First-principles data

DFT-PBE run on Mg5CdSSe2Te3 [Cm] finished: average distance between Cd and its 4 nearest neighbours = 2.686 Å, average distance between Mg and its 4 nearest neighbours = 2.706 Å